DFT results

## clean Mo(110), reaction ZnEt2 → C4H9Zn* + H* (by C-H scission; ZnEt2 = diethylzinc) at a full inhibitor layer of aniline (bound by aniline → C6H6N* + ½ H2; 2.6 per nm²), cell footprint 1.54 nm²
rev-vdW-DF2//r²SCAN+rVV10 results
remark: not checked against measurements; the inhibitors move aside, over an unknown barrier
transition-state energy referenced to the reactants at infinite separation: 1.59 eV
inhibitor-induced shift in transition-state energy (inhibited minus uninhibited surface, each at its best site): 3.00 eV
reaction energy before product desorption, relative to the separated reactants: 1.19 eV

## bare Cu(111), reaction HfCpCl3 → Hf(C5H5)Cl2* + Cl* (HfCpCl3 = trichloro(cyclopentadienyl)hafnium) at a full inhibitor layer of acetylacetone (enol) (bound by Hacac → C5H7O2* + ½ H2; 2.7 per nm²), 1.48 nm² cell
rev-vdW-DF2//r²SCAN+rVV10 results
remark: not checked against measurements; a higher saddle may lie on the way; the inhibitors move aside, over an unknown barrier
transition-state energy referenced to the reactants at infinite separation: 0.59 eV
barrier height measured from the adsorbed state: 1.15 eV
inhibitor-induced shift in transition-state energy (inhibited minus uninhibited surface, each at its best site): 1.16 eV

## clean Ru(0001), reaction [C6H17N2Si]* + HfCpCl3 → Cl* + [C6H17N2Si]Hf(C5H5)Cl2* (HfCpCl3 = trichloro(cyclopentadienyl)hafnium) at a full inhibitor layer of bis(dimethylamino)dimethylsilane (bound by SiMe2(NMe2)2 → SiC6H17N2* + ½ H2; 1.9 per nm²), cell footprint 1.57 nm²
optB88-vdW//r²SCAN+rVV10 results
remark: not checked against measurements; from a constrained structure, not a true saddle
transition-state energy referenced to the reactants at infinite separation: 0.56 eV
barrier height measured from the adsorbed state: 1.30 eV

## clean W(110), reaction HfCp(NMe2)3 → C11H22HfN3* + H* (by C-H scission; HfCp(NMe2)3 = (cyclopentadienyl)tris(dimethylamido)hafnium) at a full inhibitor layer of trimethoxy(phenyl)silane (bound by SiPh(OMe)3 → SiC9H13O3* + ½ H2; 1.3 per nm²), cell footprint 1.48 nm²
optB88-vdW//r²SCAN+rVV10 results
remark: not checked against measurements
transition-state energy referenced to the reactants at infinite separation: -0.37 eV
barrier height measured from the adsorbed state: 1.04 eV
inhibitor-induced shift in transition-state energy (inhibited minus uninhibited surface, each at its best site): 2.15 eV

## amorphous SiO2 with 4.1 OH per nm², reaction O-H* + Ru(EtCp)2 → O-Ru(EtCp)* + EtCpH (Ru(EtCp)2 = bis(ethylcyclopentadienyl)ruthenium) at a full inhibitor layer of 1,3-dimethylimidazol-2-ylidene (bound by IMe + H* → C5H9N2*; 0.7 per nm²), 1.45 nm² cell
rev-vdW-DF2//r²SCAN+rVV10 results
remark: not checked against measurements; one patch of a glass that a learned potential made; the slab has a lower form
transition-state energy referenced to the reactants at infinite separation: 1.08 eV
barrier height measured from the adsorbed state: 1.96 eV
reaction energy before product desorption, relative to the separated reactants: 0.11 eV
energy of the separated products relative to the separated reactants: 1.88 eV

## amorphous Si3N4, surface groups: 4.3 NH2/nm² + 4.3 NH/nm², reaction [C5H7O2]* + Mo(NMe2)4 → NMe2* + [C5H7O2]Mo(NMe2)3 (Mo(NMe2)4 = tetrakis(dimethylamido)molybdenum) at a full inhibitor layer of acetylacetone (enol) (bound by Hacac + NH2* → C5H7O2* + NH3; 3.4 per nm²), cell footprint 1.16 nm²
r²SCAN+rVV10 results
remark: not checked against measurements; from a constrained structure, not a true saddle; its edge-sharing tetrahedra may be unusually reactive; one patch of a glass that a learned potential made; the slab has a lower form
transition-state energy referenced to the reactants at infinite separation: 4.48 eV
barrier height measured from the adsorbed state: 5.42 eV

## amorphous Al2O3 with 7.2 OH per nm², reaction O-H* + MoO2Cl2 → O-MoO2Cl* + HCl at a full inhibitor layer of hexamethyldisilazane (bound by SiMe3(NHSiMe3) + H* → SiC3H9* + SiC3H11N; 2.7 per nm²), less one molecule per cell,, 1.11 nm² cell
HSE06-D3(BJ)//r²SCAN+rVV10 results
remark: not checked against measurements; one patch of a glass that a learned potential made; the slab has a lower form
transition-state energy referenced to the reactants at infinite separation: -0.17 eV
barrier height measured from the adsorbed state: 1.09 eV
reaction energy before product desorption, relative to the separated reactants: -0.85 eV
energy of the separated products relative to the separated reactants: -0.44 eV

## amorphous Ta2O5 surface bearing 4.7 OH groups per nm², reaction O-H* + Ru(tmm)(CO)3 → O-Ru(CO)3(tmm·H)* (Ru(tmm)(CO)3 = tricarbonyl(trimethylenemethane)ruthenium) at a full inhibitor layer of acetylacetone (enol) (bound by Hacac + OH* → C5H7O2* + H2O; 3.1 per nm²), less one molecule per cell,, cell footprint 1.27 nm²
ωB97M-V//r²SCAN+rVV10 results
remark: not checked against measurements; one patch of a glass that a learned potential made; the slab has a lower form
transition-state energy referenced to the reactants at infinite separation: 0.22 eV
barrier height measured from the adsorbed state: 1.10 eV
inhibitor-induced shift in transition-state energy (inhibited minus uninhibited surface, each at its best site): -0.02 eV
reaction energy before product desorption, relative to the separated reactants: -0.84 eV

## amorphous HfO2 surface bearing 6.7 OH groups per nm², reaction O-H* + HfCp2Cl2 → O-Hf(C5H5)2Cl* + HCl (HfCp2Cl2 = dichlorobis(cyclopentadienyl)hafnium) at a full inhibitor layer of bis(dimethylamino)dimethylsilane (bound by SiMe2(NMe2)2 + H* → SiC4H12N* + C2H7N; 1.7 per nm²), less one molecule per cell,, cell footprint 1.19 nm²
HSE06-D3(BJ)//r²SCAN+rVV10 results
remark: not checked against measurements; from a constrained structure, not a true saddle; one patch of a glass that a learned potential made
transition-state energy referenced to the reactants at infinite separation: -0.06 eV
barrier height measured from the adsorbed state: 1.55 eV
inhibitor-induced shift in transition-state energy (inhibited minus uninhibited surface, each at its best site): 0.74 eV

## hydrogenated amorphous SiCN with 39 atomic percent hydrogen (simulated as Si36N22C28H54), reaction Si-N + HBr → Si-Br + H-N of one molecule with one Si-N bond, at one 1.77 Å bond picked for a low transition state, with the attacked Si bonded to 1 H, 1 N and 2 C, and the leaving N to 1 H and 2 Si at angles of 114° and 121° to the bond
r²SCAN on r²SCAN+rVV10 geometries results
remark: barely checked against measurements; the glass is a bond-switching model; probably about 0.2 eV too low, to judge by coupled cluster on molecules; the highest of 2 saddles
transition state energy ETS (referenced to the free gas and pristine glass): 0.16 eV
E_act with respect to the molecule's most favorable state next to the bond: 0.33 eV

## amorphous ZrO2 network, reaction Zr-O + H2 → Zr-H + H-O of one molecule with one Zr-O bond, local geometry of one site selected for a low transition state: Zr–O 2.01 Å, Zr–O–Zr 150°, 7 O nearest neighbours at the attacked Zr, 2 Zr at the leaving O
r²SCAN on r²SCAN+rVV10 geometries results
remark: barely checked against measurements; a learned potential made the glass; other bonds change too; probably about 0.2 eV too low, to judge by coupled cluster on molecules; the search is unsure in glasses with a metal; the attacked bond doesn't fully break
transition state energy ETS (referenced to the free gas and pristine glass): 1.01 eV
E_act with respect to the molecule's most favorable state next to the bond: 0.61 eV

## amorphous TiO2 with 4.1 OH per nm², reaction O-H* + Hf(NMe2)4 → O-Hf(NMe2)3* + HNMe2 (Hf(NMe2)4 = tetrakis(dimethylamido)hafnium) at a full inhibitor layer of ethanol (bound by EtOH + OH* → C2H5O* + H2O; 4.1 per nm²), less one molecule per cell,, 1.46 nm² cell
optB88-vdW//r²SCAN+rVV10 results
remark: not checked against measurements; one patch of a glass that a learned potential made
transition-state energy referenced to the reactants at infinite separation: -0.62 eV
barrier height measured from the adsorbed state: 1.24 eV
inhibitor-induced shift in transition-state energy (inhibited minus uninhibited surface, each at its best site): 1.56 eV
reaction energy before product desorption, relative to the separated reactants: -2.36 eV
energy of the separated products relative to the separated reactants: -1.65 eV

## Cu2O(100) model of the Cu native oxide, with 5.6 bridging OH sites per nm², reaction Hf(NMe2)4 → Hf(NMe2)3* + NMe2* (Hf(NMe2)4 = tetrakis(dimethylamido)hafnium) at a full inhibitor layer of aniline (bound by aniline + OH* → C6H6N* + H2O; 4.2 per nm²), less one molecule per cell,, cell footprint 1.43 nm²
HSE06-D3(BJ)//r²SCAN+rVV10 results
remark: not checked against measurements; the top may be a constrained point on the way into the layer
transition-state energy referenced to the reactants at infinite separation: 1.26 eV